NiO4Sb (I4_1md, no. 109)
functional: r²SCAN
maximum local moment m_max: 1.01 Bohr magnetons
μ_0M_s: 0.19 T
modulus of the electron spin polarization P(EF): 100 %
energy advantage of parallel spin alignment over the best alternative arrangement: 48 meV per magnetic atom

Tm2Zn17 (R-3m, no. 166), (0001) surface
functional: r²SCAN
surface energy σ: 1.16 J/m2

ScMoSi (P-62m)
functional: r²SCAN
remark: the magnetic order is undecided
maximum local moment m_max: 0.56 Bohr magnetons
μ_0M_s: 0.17 T
modulus of the electron spin polarization P(EF): 28 %
energy advantage of parallel spin alignment over the best alternative arrangement: 3 meV per magnetic atom

Lu4O12Zr3 (P-1, no. 2)
functional: Boltzmann equation in r2SCAN
r2SCAN BTE coherent share of κ_lat at 300 K: 9.92 %
lattice thermal conductivity anisotropy ratio κ_max/κ_min at 300 K (BTE, r2SCAN): 1.35
lattice thermal conductivity along the least conductive direction at 300 K (BTE, r2SCAN): 4.17 W/m·K
mean relative phonon linewidth at 300 K (BTE, r2SCAN): 2.44 %
mean phonon thermal conductivity at 300 K calculated with the r2SCAN functional: 4.92 W/m·K

Mo2Nb7 (Immm, no. 71), (211) surface
functional: r²SCAN
workfunction: 4.09 eV

Sr3Fe2O5 (Immm)
functional: r2SCAN+U
density ρ: 5.18 g cm⁻³
energy relative to the most stable decomposition products: 15 meV/atom

FeIr3 (Pm-3m)
functional: r²SCAN
modulus of rigidity: 162 GPa
Young's modulus: 414 GPa

Bi2Ge2S5 (P-3m1, no. 164)
functional: r2SCAN+rVV10
electron density-of-states effective mass: 0.43 m0
valence-band DOS effective mass: 1.55 m0
minimum energy separation to the next conduction band for states near the CBM: 0.58 eV
lightest principal electron mass: 0.18 m0
electron effective mass in the heaviest direction: 8.51 m0
absolute CBM offset between spin channels: 0.00 eV